Calculated properties

SnCu$_2$Au$_2$Sb (#107), biaxially strained by +1% in the (001) plane / PBEsol / calculated band gap 0.00 eV